crystal & symmetry & case & theory & remark & result \\
\hline
Hf1 Se6 Sn1 Zr1 & P3m1 & - & rev-vdW-DF2 & doubtful: the gap is so narrow that the bands may be inverted & electron effective mass m* 0.41 m0 \\
B2 TaMo & - & - & GGA-PBEsol & - & B0 249 GPa \\
V2S3Se & P-6m2 & - & PBE+D3(BJ) & - & volume per atom 17.1 Å3/atom \\
C2 Ta1 Zr1 & P4/mmm & - & PET-OMAD-S (machine-learned potential) & - & second-order elastic constant C44 125.8 GPa; Hill-averaged Poisson ratio 0.244; longitudinal acoustic velocity (polycrystalline average) 6.737 km s⁻¹; transverse acoustic velocity vT in polycrystalline form 3.921 km s⁻¹; θD from the mean sound velocity 570.4 K \\
ordered Ge₀.₂₅Si₀.₇₅ & R3m & - & GGA-PBEsol & - & lowest q = 0 optical phonon frequency ν_opt (minus sign if imaginary) 89.81 cm^-1 \\
GeSiO3 & Amm2 & - & MACE-MPA-0 (machine-learned potential) & - & volume per atom 12.6 Å3/atom \\
C3 V4 Zn1 & P6₃/mmc & - & MACE-MPA-0 (machine-learned potential) & without LO-TO splitting & top zone-centre optical mode 630 cm^-1 \\
Ba2 F12 Ta1 Y1 & C222 & -1% uniaxial strain along [010] & AM05 & - & computed direct gap Eg,dir 4.815 eV \\